Computed values

At the PBE0-D3(BJ) on r2SCAN+rVV10 geometries level, the reaction Si-N + H2 → Si-H + H-N of one molecule with one Si-N bond in amorphous hydrogenated silicon carbonitride (a-SiCN:H) containing 39 at.% hydrogen (Si36N22C28H54 model) (at one 1.75 Å bond picked for a low transition state, with the attacked Si bonded to 2 N and 2 C, and the leaving N to 1 H and 2 Si at angles of 108° and 115° to the bond) (remark: the glass is a bond-switching model; the highest of 2 saddles; the attacked bond doesn't fully break) shows a calculated electronic gap of the cell at k = 0 in the transition state (TS) of 4.83 eV.